[LC-ωPBE-D3(BJ)/SMD//B3LYP-D4] the aqueous reaction SiF(CH2SiH3)3 + H2O → SiH3(CH3) + SiF(OH)(CH2SiH3)2, undissociated molecules at 1 mol/L in pure water, no explicit solvent (remark: checked against only a few measurements): free-energy change ΔG from reactants to products at 25 °C = -87.9 kJ/mol